Simulation summary

At the GGA-PBEsol level, Ni8Co3(100) [C2/m] (7.5 Å thick) shows a mean distance to the nearest neighbour of 2.382 Å, a distance between the film's outermost nuclei of 6.930 Å and a shortest distance between two atoms of 2.344 Å.
At the r²SCAN level, Sb at the Se position in BeMgSe2 [I-42d] (1 of 16 replaced) shows a net spin moment of the cell of 0.999 μB and a largest spin moment on one atom of 0.296 μB.
According to r²SCAN, a neutral vacancy on the Sr sublattice in CuAgSrGe2 [I-4m2] (25-atom host supercell) has a density of states within about 0.4 eV of the Fermi level of 0.387 states/eV per atom.
According to HISS, Zn4AuPt3(110) [P4/mmm] (10.1 Å thick) has a calculated band gap of 0.00 eV.
According to r²SCAN, Sc2TeS [P6_3/mmc] has a lattice constant a of 3.852 Å and a lattice constant c of 13.10 Å.
At the GGA-PBEsol level, Ni2La2Ca [Cmmm] shows an elastic Debye temperature of 180.9 K.
At the GGA-PBEsol level, Zn10Co2Y [C2/m] (remark: doubtful: it relaxed to a cell whose proportions differ from the given one's by over 8%) shows a density of states within about 0.4 eV of the Fermi level of 0.516 states/eV per atom, a spin polarisation near the Fermi level of -21.99 % and a largest spin moment on one atom of 1.082 μB.
At the GGA-PBEsol level, ZnGeCS [P3m1] (remark: doubtful) shows a static dielectric constant of 11.5.
According to PET-OMat-S+D3(BJ) (machine-learned potential), Cs2SnBr4I2 [I4/mmm] has an elastic constant C44 of 8.07 GPa, a Poisson's ratio (Hill average) of 0.297, a longitudinal speed of sound in a polycrystal of 2.095 km/s, a transverse speed of sound in a polycrystal of 1.126 km/s and an elastic Debye temperature of 110.4 K.
According to PET-OMat-S (machine-learned potential), powellite (MoCaO4) has an elastic constant C44 of 29.05 GPa, a Poisson's ratio (Hill average) of 0.309, a longitudinal speed of sound in a polycrystal of 5.293 km/s, a transverse speed of sound in a polycrystal of 2.784 km/s and an elastic Debye temperature of 389.9 K. In experiments on it, the C44 is 36.9 GPa (single crystal, 293 K), the Poisson's ratio is 0.286 (tetragonal, single crystal, 298 K, Hill average of single-crystal constants, adiabatic, ultrasonic pulse), the longitudinal speed of sound is 5.634 km/s (293 K, Hill average from single-crystal elastic constants), the transverse speed of sound is 3.06 km/s (293 K, Hill average from single-crystal elastic constants) and the Debye temperature is 432.8 K (298 K, from elastic constants, Hill average from single-crystal elastic constants, ultrasonic pulse).
At the SevenNet-l3i5 (machine-learned potential) level, CoIr2Ge4(110) [C2/m] (9.8 Å thick) shows a surface energy of 1.13 J/m2.
According to r²SCAN, ZnNb2Hf2 [I4/mmm] has a formation energy of -0.12 eV/atom.